Calculated properties

Calculations on a sheet of Mo2S2SeTe with MGGAC yield a share of 589 nm light that the free film absorbs of 7.200 % and a share of 193 nm light that the free film absorbs of 13.90 %.